- TiRu$_5$Al$_4$ [P4/mmm, #123]: DFT-r2SCAN resistivity ρ at 300 K 12.5 uOhm cm
- Hf2PtNiGe2 [P-4m2]: PET-OMat-S (machine-learned potential) lowest zone-center optical phonon frequency (negative if imaginary) 103.5 cm-1, average κ$_L$ at 300 K 9.652 W/(m K), lattice thermal conductivity perpendicular to the c axis at 300 K 10.15 W/(m K), κ$_L$,c(300 K) 8.649 W/(m K), average lattice thermal conductivity of the isotopically pure crystal at 300 K 9.856 W/(m K)
- MgRhNi$_2$C [P4/mmm, #123]: PET-OMat-S (machine-learned potential) lowest zone-center optical phonon frequency (negative if imaginary) 132.4 cm-1
- B$_3$AlP$_2$As$_2$ [R3m, #160]: DFT-PBEsol bulk modulus 121 GPa
- Ca$_3$In$_3$S$_3$ICl$_2$ [Cm, #8]: rVV10 formation energy from the elements -1.62 eV/atom
- MgCdHgTe$_3$ [Cm, #8]: DFT-r2SCAN transverse elastic wave velocity in the polycrystal 1.553 km s⁻¹, Debye temperature (elastic) 159.1 K
- Cd$_2$Pb$_2$STe$_3$ [P3m1, #156]: DFT-PBEsol (remark: doubtful) m$_e$* 0.22 mₑ
- CuTlGeS4 [I-4], on the lattice of CuInGeS4: DFT-HSE06 calculated minimum direct band gap 1.609 eV
- Ga4AlN5 [I-4m2]: PET-MAD-S 1.6 (machine-learned potential) lowest zone-center optical phonon frequency (negative if imaginary) 133.8 cm-1
- Sn$_2$Si$_3$C$_3$ [Pm, #6]: DFT-HSE06 average volume per atom 14.9 A^3/atom
- ordered AlP$_{0.5}$As$_{0.5}$ [P$\bar{4}$m2, #115], (110) plane strained biaxially by -3%, remaining dimensions unchanged: r2SCAN0 calculated E$_g$ 2.80 eV
- Mg$_2$Y$_3$Sc [P4/mmm, #123]: rMS-RPBEl N(E) within ~0.2 eV of E$_F$ 1.412 states/eV per atom